With DFT-PBE, we obtain for monoclinic Al3GaZn2O8 (space group Cm, no. 8) a mass per unit volume of 4.713 g/cm³, an average nearest-neighbor distance of 1.920 Å, a unit cell dimension a of 17.28 Å, a b of 3.110 Å, a cell length c of 5.398 Å and a lattice parameter β (conventional cell) of 95.96 °. With MACE-MPA-0 (machine-learned potential), we obtain for a two-dimensional structure of InSbTe3 (both in-plane lattice constants changed by +0.8%) a strain energy of 0.823 meV atom⁻¹ and an avg. in-plane σ2D (tension > 0) of 0.504 N/m.